[RPBE on rescaled r²SCAN geometries] Ni3Si (Pm-3m), P trapped at a vacancy of Ni, P next to 11 Ni and 1 Si, one Si atom moved from its own site to a site of Ni (remark: not checked against measurements; the small cell strains the interstitial, raising its energy): binding energy Eb between the vacancy and the P interstitial (zero-point vibrations omitted, positive if binding is favourable) = 3.43 eV, Eb(P–vacancy) for interstitial P (positive = bound, incl. r²SCAN ZPE) = 3.47 eV